Simulation summary

compound; case; functional; remark; core-level N 1s binding-energy shift (relative to N bonded to 2 C and Si in gaseous SiH2(NEt2)2) [eV]
clean (-111)-oriented monoclinic HfO2 surface; "N atom (in C4H10N; bonded to 2 C, and to Hf of the surface) of the adsorbed product of the step SiH2(NEt2)2 → SiH2(NEt2)* + NEt2*, coverage = 0.76/nm2"; HSE06 ΔSCF on r2SCAN+rVV10 geometries; "not checked against measurements; the product may have lower forms"; -1.63